With DFT-HSE06, we obtain for Cu2 I4 Mg1 (I-42m) a ΔHf of -0.78 eV atom⁻¹.